Simulation summary

Task: estimate the r2SCAN + T-matrix and Boltzmann transport result for Na$_\text{C}$ in 3C-carborundum (charge +3, Na relaxed off the site, no free-carrier scattering, 1e20 defects/cm³) (remark: this method missed its lab check on dopants that give free carriers; the defect's scattering is probably a little low; rough, as an atom is too loosely held to be harmonic).
Answer: lattice thermal conductivity κ$_L$ at room temperature for a boundary mean free path of 20 nm 27.6 W m⁻¹ K⁻¹, lattice thermal conductivity κ$_L$ at room temperature for a boundary mean free path of 100 nm 57.4 W m⁻¹ K⁻¹ and lattice thermal conductivity κ$_L$ at room temperature for a boundary mean free path of 1000 nm 91.4 W m⁻¹ K⁻¹